Simulation summary

According to MACE-MPA-0 (machine-learned potential), PtAu in P6_3/mmc has an E − E(CuPt-type) of 9.13 meV per atom.